Computed values

crystal & symmetry & functional & result \\
\hline
CdNi2Ba & R-3m, no. 166 & r2SCAN & average DOS within approximately ±0.2 eV of the Fermi level 0.648 states/eV per atom; average Fermi velocity 4.710 10⁵ m/s \\
SnZn2Mg3 & P4/mmm, no. 123 & PBEsol & average DOS within approximately ±0.2 eV of the Fermi level 0.373 states/eV per atom \\